DFT results

With PBE0@PBE, we obtain for the (110) face of zinc-blende Si₀.₅Ge₀.₅ (H-terminated 11.9 Å slab) a calculated Eg of 2.3 eV. In the lab, Si0.5Ge0.5 (alloy, amorphous) shows an optical gap of 1.45 eV (film, hydrogenated a-Si,Ge:H, about 50 at.% Ge, glow discharge, Tauc plot).
With rev-vdW-DF2, we obtain for ordered W₀.₅Mo₀.₅O₃ (Pmn2₁) a me* of 0.77 m₀.
Calculations on ordered MnSi₀.₅Ge₀.₅ (P2₁) with DFT-PBEsol yield a unit-cell parameter a of 4.566 Å, a cell parameter along the b axis of 4.565 Å, a unit-cell parameter c of 4.569 Å, a calculated density of 7.344 g/cm^3, an average nearest-neighbor distance of 2.312 Å and a conventional unit-cell parameter β of 90.67 °.
With DFT (r2SCAN), we obtain for the (110) face of Ru₂PtNi (P4mm) (7.6-Å-thick slab) (remark: doubtful: it includes the strain energy of another functional's geometry) a γ_surf of 2.7 J m-2.
Calculations on a neutral N interstitial in ScGaAl2N4 (Pm) (32-atom cell, from the pure elements) with DFT-PBEsol yield a defect formation energy of 2.9 eV.
With DFT-PBEsol, we obtain for the (10-10) face of Ni₂Ge (P6₃/mmc) (6.9-Å-thick slab) a vacuum work function of 4.8 eV.
With DFT-PBE, we obtain for a neutral Pd vacancy (V_Pd) in PdTe₂ (Pa-3) (24-site supercell, μ_Te at the Te-rich limit) (remark: doubtful) a defect formation energy of 0.3 eV.
Calculations on the neutral H interstitial (Hᵢ) in Zr₂TaC₂N (I4/mmm) (30-atom simulation cell, with respect to the elemental phases) with DFT-PBEsol yield a defect formation energy of 1.2 eV.